[PET-OMAD-S+D3(BJ) (machine-learned potential)] BeZn₄S₅ in I4̄m2, +2.4% equibiaxial strain in (001), other strain components zero: elastic strain energy = 10.99 meV atom⁻¹, average of the two in-plane principal stresses (tension taken as positive) = 3.957 GPa
[MACE-MPA-0 (machine-learned potential)] C54-titanium disilicide, (010) in-plane biaxial strain of +1%: elastic strain energy = 3.244 meV atom⁻¹, average of the two in-plane principal stresses (tension taken as positive) = 3.609 GPa
[MACE-MPA-0+D3(BJ) (machine-learned potential)] half-Heusler ZrRhBi, (001) in-plane biaxial strain of -2%: elastic strain energy = 12.55 meV atom⁻¹, average of the two in-plane principal stresses (tension taken as positive) = -4.738 GPa
[r2SCAN meta-GGA] chalcopyrite copper aluminum ditelluride, (100) in-plane biaxial strain of -3%: elastic strain energy = 12.39 meV atom⁻¹, average of the two in-plane principal stresses (tension taken as positive) = -2.484 GPa
[r2SCAN meta-GGA] Mg2Cd2HgSeTe4 in Cm, -3% biaxial strain in the (010) plane, other dimensions held: elastic strain energy = 18.20 meV atom⁻¹, average of the two in-plane principal stresses (tension taken as positive) = -3.094 GPa
[DFT-LDA] MgZnO₂ in R3m, (101̄0) in-plane biaxial strain of +2.4%: elastic strain energy = 7.565 meV atom⁻¹, average of the two in-plane principal stresses (tension taken as positive) = 4.361 GPa
[r2SCAN meta-GGA] InSn in P4/mmm, uniaxial [100] strain of +1% (remark: doubtful: the k-mesh, or the interpolation on it, may be too coarse): elastic strain energy = 0.784 meV atom⁻¹, axial stress under uniaxial loading (tensile positive) = 0.731 GPa
[DFT-LDA] orthorhombic cesium lead bromide, uniaxial [100] strain of -2.4%: elastic strain energy = 1.167 meV atom⁻¹, axial stress under uniaxial loading (tensile positive) = -0.456 GPa
[PBEsol+D3(BJ)] α-lithium oxide, uniaxial [001] strain of +3%: elastic strain energy = 4.575 meV atom⁻¹, axial stress under uniaxial loading (tensile positive) = 6.201 GPa
[PET-OMat-S (machine-learned potential)] rock-salt cadmium sulfide in Fm3̄m, (001) in-plane biaxial strain of -1%: elastic strain energy = 1.718 meV atom⁻¹, average of the two in-plane principal stresses (tension taken as positive) = -1.336 GPa
[PET-OMat-S+D3(BJ) (machine-learned potential)] rutile germanium dioxide, under +4.5% shear between [001] and [110]: elastic strain energy = 8.448 meV atom⁻¹, shear stress σs = 6.216 GPa
[BLYP+D3] SiP in R-3m, -1% biaxial strain in the (0001) plane: elastic strain energy = 2.468 meV atom⁻¹, average of the two in-plane principal stresses (tension taken as positive) = -1.849 GPa